r2SCAN run on Mo3Co3Cu (R3m, rhombohedral), at 8 GPa (remark: doubtful) finished: average volume per atom = 12.8 Å³/atom
PBEsol run on BaMg2Si2O7 (C2/c, monoclinic) finished: softest optical mode frequency at q = 0 (negative if unstable) = 58.52 cm-1